Computed values

| crystal | system | method | remark | result |
|---|---|---|---|---|
| a rearranged form of fluorinated α-Al2O3(1-102), with terminal F and bridging F, after adsorbing 3.3 HF per nm² | 1.22 nm² cell | r2SCAN+rVV10 | a rebuilt layer, which a real surface needn't reach | avg. Bader partial charge prior to modification, surface F binding 1 added H -0.89 e; avg. Bader partial charge, surface F carrying 1 added H, after modification -0.81 e; ⟨d(F–Al)⟩ of the intact back bonds before modification for surface F bonded to 1 of the added H atoms 1.857 angstrom; average length of the unbroken F–Al back bonds after surface modification, for surface F atoms with 1 added H attached 1.798 angstrom |
| initially bare α-MoO3(010), after replacing 0.8 O per nm² by 2 Cl each | 1.29 nm² cell | r2SCAN+rVV10 | a rebuilt layer, which a real surface needn't reach; the slab may be too thin | avg. Bader partial charge prior to modification, surface Mo binding 1 added Cl 2.80 e; avg. Bader partial charge, surface Mo carrying 1 added Cl, after modification 2.68 e; ⟨d(Mo–O)⟩ of the intact back bonds before modification for surface Mo bonded to 1 of the added Cl atoms 1.953 angstrom; average length of the unbroken Mo–O back bonds after surface modification, for surface Mo atoms with 1 added Cl attached 1.947 angstrom |
| GaN(10-10), with one NH2 on each top Ga and one H on each top N, after replacing 2.0 NH2 per nm² by F | 0.99 nm² cell | r2SCAN+rVV10 | - | avg. Bader partial charge prior to modification, surface Ga binding 1 added F 1.69 e; avg. Bader partial charge, surface Ga carrying 1 added F, after modification 1.78 e; ⟨d(Ga–N)⟩ of the intact back bonds before modification for surface Ga bonded to 1 of the added F atoms 1.954 angstrom; average length of the unbroken Ga–N back bonds after surface modification, for surface Ga atoms with 1 added F attached 1.926 angstrom |
| initially bare Au(111), after adsorbing 27.5 F per nm² | 0.87 nm² cell | r2SCAN+rVV10 | a rebuilt layer, which a real surface needn't reach | avg. Bader partial charge prior to modification, surface Au binding 1 added F 0.00 e; avg. Bader partial charge, surface Au carrying 1 added F, after modification 0.26 e; avg. Au-Au back bond length, surface before modification, intact bonds, surface Au with 1 added F 2.903 angstrom; average length of the unbroken Au–Au back bonds after surface modification, for surface Au atoms with 1 added F attached 2.889 angstrom |